Calculated properties

RPBE//r2SCAN+rVV10 predicts that the reaction SiH4(g) → SiH3* + H* (dissociative adsorption) at neighbouring atoms of two dimers in one row (bare Si and bare Si) on clean Si(001)-2×1 (2.36 nm² cell) (remark: not checked against measurements; a state with two lone dangling bonds may have a lower, spin-polarized form) has a product energy referenced to the separated reactants of -1.39 eV. ωB97M-V//r2SCAN+rVV10 gives the reaction [C4H9O3P]H* + Hf(NMe2)4 → [C4H9O3P]Hf(NMe2)3* + HNMe2 (Hf(NMe2)4 = tetrakis(dimethylamido)hafnium) at a full inhibitor layer of butylphosphonic acid (bound by BuPO3H2 + OH* → PC4H10O3* + H2O; 3.4 per nm²) on amorphous SiO$_{2}$ with 4.1 OH/nm² (simulation cell cross-section 1.45 nm²) (remark: not checked against measurements; a chelated product may be lower; one patch of a glass that a learned potential made; the slab has a lower form) a reaction energy from the separated reactants to the adsorbed products of -3.02 eV and a reaction energy from the separated reactants to the separated products of -2.22 eV. ωB97M-V//r2SCAN+rVV10 gives the reaction O-H* + Hf(MeCp)2Me(OMe) → O-Hf(MeCp)2(OMe)* + CH4 (Hf(MeCp)2Me(OMe) = methoxo(methyl)bis(methylcyclopentadienyl)hafnium) at a full inhibitor layer of aniline (bound by aniline + OH* → C6H6N* + H2O; 4.2 per nm²), less one molecule per cell, on amorphous HfO$_{2}$ with 6.7 OH/nm² (simulation cell cross-section 1.19 nm²) (remark: not checked against measurements; a surface atom is drawn up, over an unknown barrier; one patch of a glass that a learned potential made) a reaction energy from the separated reactants to the adsorbed products of -0.75 eV and a reaction energy from the separated reactants to the separated products of -0.66 eV. RPBE//rev-vdW-DF2 gives the reaction H2O* → OH* + H* on Mo(111) (remark: not checked against measurements) a reaction energy relative to isolated adsorbed species, without coadsorbate interactions of -0.94 eV. optB88-vdW//rev-vdW-DF2 predicts that the reaction CH2C(O)CHC(C)O* → CH2C(O)CHCO* + C* on Ru(10-11) (remark: not checked against measurements) has a reaction energy relative to isolated adsorbed species, without coadsorbate interactions of -0.86 eV. r2SCAN+rVV10 gives the reaction Ru(dmbd)(CO)3 → Ru(CO)3* + dmbd* (Ru(dmbd)(CO)3 = tricarbonyl(2,3-dimethylbutadiene)ruthenium) at a full inhibitor layer of ethanol (bound by EtOH → C2H5O* + ½ H2; 4.7 per nm²), less one molecule per cell, on bare Cu(111) surface (simulation cell cross-section 1.48 nm²) (remark: not checked against measurements; the inhibitors move aside, over an unknown barrier) a reaction energy from the separated reactants to the adsorbed products of -0.93 eV. ωB97M-V//r2SCAN+rVV10 gives the reaction Cl* + H* → HCl(g) (recombinative desorption) at the two atoms of one dimer (Si-Cl and C-H) on otherwise H-terminated Si(001)-(2×1) (periodic surface cell, 2.36 nm²) (remark: not checked against measurements) a reaction energy including product desorption of 3.34 eV, a reaction energy with products still adsorbed of 3.01 eV and a desorption energy of the gaseous product of 0.33 eV. r2SCAN+rVV10//rev-vdW-DF2 predicts that the reaction Al(EtCp)(CH3)2* → Al(CH3)2* + (EtCp)* on Al/Co-terminated CoAl(110) (remark: this method puts whole depositions too far uphill; the slab's lower magnetic state isn't used) has a reaction energy relative to isolated adsorbed species, without coadsorbate interactions of 0.27 eV. ωB97M-V//r2SCAN+rVV10 predicts that the reaction AcOH → OAc* + H* (by O-H scission; AcOH = acetic acid) on amorphous Ta$_{2}$O$_{5}$ with 4.7 OH/nm² (simulation cell cross-section 1.27 nm²) (remark: not checked against measurements; one patch of a glass that a learned potential made; the slab has a lower form) has a reaction energy from the separated reactants to the adsorbed products of -1.21 eV. RPBE//rev-vdW-DF2 gives the dissociation step *CH$_{3}$C(O)CC(CH$_{3}$)O → *CH$_{3}$C(C)O + *CH$_{3}$CO on the (111) facet of Ir (remark: not checked against measurements) a reaction energy relative to isolated adsorbed species, without coadsorbate interactions of -0.48 eV. r2SCAN+rVV10 gives the reaction C4H12NOSi* + H2 → C4H13NOSi + H* at a full inhibitor layer of bis(dimethylamino)dimethylsilane (bound by SiMe2(NMe2)2 + H* → SiC4H12N* + C2H7N; 2.3 per nm²) on hydroxylated monoclinic ZrO2(-111), with 4.5 bridging OH per nm² (1.33 nm² cell) (remark: this method missed its lab check on layers' densities and losses) a reaction energy from the separated reactants to the adsorbed products of 1.47 eV. RPBE//rev-vdW-DF2 gives the reaction AlH(N(CH3)3)* → AlH* + N(CH3)3* on W(110) (remark: this method puts whole depositions too far uphill) a reaction energy relative to isolated adsorbed species, without coadsorbate interactions of 0.94 eV. optB88-vdW//rev-vdW-DF2 predicts that the reaction Rh(CH2CHCHCH2)(Cp)* + O* → Rh(CH2CHCHCH)(Cp)* + OH* on Rh(111) (remark: this method puts whole depositions too far uphill) has a reaction energy relative to isolated adsorbed species, without coadsorbate interactions of -0.36 eV. HSE06-D3(BJ)//r2SCAN+rVV10 with a CCSD(T) cluster correction gives the reaction Ge2H6(g) → GeH3* + GeH3* (dissociative adsorption) at two bonded surface atoms (bare Ge and bare Ge) on H/Si(110) surface, H-covered everywhere but the reaction site (periodic surface cell, 1.25 nm²) (remark: not checked against measurements; other bonds change too; the product isn't quite the equation's) a product energy referenced to the separated reactants of -0.71 eV. r2SCAN+rVV10//rev-vdW-DF2 predicts that the conversion of adsorbed TaCl$_{5}$ and adsorbed AlI$_{2}$ into adsorbed TaCl$_{4}$ and adsorbed AlClI$_{2}$ on Al-terminated Al$_{3}$Ta(110) (remark: this method puts whole depositions too far uphill; the program warned about an electronic state) has a reaction energy relative to isolated adsorbed species, without coadsorbate interactions of -1.33 eV. optB88-vdW//rev-vdW-DF2 predicts that the reaction SiN(CH3)2* + H* → HN(CH3)2* + Si* on Si-terminated C54-TiSi2(111) (remark: not checked against measurements; the surface itself rearranges) has a reaction energy relative to isolated adsorbed species, without coadsorbate interactions of 0.02 eV. r2SCAN+rVV10//rev-vdW-DF2 predicts that the elementary step SiCl$_{2}$N(CH$_{3}$)$_{2}$* + * → N(CH$_{3}$)$_{2}$* + SiCl$_{2}$* on Si-terminated CoSi$_{2}$(111) (remark: not checked against measurements) has a reaction energy relative to isolated adsorbed species, without coadsorbate interactions of 0.29 eV. rev-vdW-DF2//r2SCAN+rVV10 predicts that the reaction EtSH → SEt* + H* (by S-H scission, opening one of the surface's Si-N bonds; EtSH = ethanethiol) on amorphous Si3N4 with 4.3 NH2 and 4.3 NH per nm² (1.16 nm² cell) (remark: not checked against measurements; its edge-sharing tetrahedra may be unusually reactive; one patch of a glass that a learned potential made; the slab has a lower form) has a reaction energy from the separated reactants to the adsorbed products of -0.50 eV. rev-vdW-DF2 predicts that Mo(OH)_ads → MoO_ads + H_ads on silicon-terminated Mo$_{5}$Si$_{3}$(110) (remark: this method puts whole depositions too far uphill) has a reaction energy relative to isolated adsorbed species, without coadsorbate interactions of -0.23 eV. r2SCAN on r2SCAN+rVV10 geometries predicts that the reaction Hf-O + H2O → Hf-OH + H-O of one molecule with one Hf-O bond in amorphous HfSiO$_{4}$ network (reaction at Hf in 6-fold O coordination, cleaving a representative 1.98 Å bond to O that links 1 Si and 1 Hf at an angle of 134°) (remark: the same calculation in r2SCAN+rVV10 missed its lab check on reaction energies; a learned potential made the glass; other bonds change too; the search is unsure in glasses with a metal; the attacked bond doesn't fully break) has a reaction energy ΔE referenced to the isolated molecule and the bare glass, negative if favorable of 0.21 eV. r2SCAN+rVV10//rev-vdW-DF2 predicts that the surface reaction Al(C$_{2}$H$_{5}$)Cl(a) → AlCl(a) + C$_{2}$H$_{5}$(a) over Al-terminated TiAl(110) (γ phase) (remark: this method puts whole depositions too far uphill; the slab's lower magnetic state isn't used) has a reaction energy relative to isolated adsorbed species, without coadsorbate interactions of 0.39 eV. RPBE//rev-vdW-DF2 predicts that the dissociation of adsorbed cyclo[CH$_{2}$CH$_{2}$CHCHCH] into adsorbed CpH and H on the N/Ti-terminated TiN(100) surface (remark: not checked against measurements) has a reaction energy relative to isolated adsorbed species, without coadsorbate interactions of 0.78 eV. r2SCAN+rVV10//rev-vdW-DF2 predicts that the reaction O2* → 2 O* on Ni/Si-terminated NiSi(010) (axes b < a < c) (remark: not checked against measurements) has a reaction energy relative to isolated adsorbed species, without coadsorbate interactions of -4.23 eV.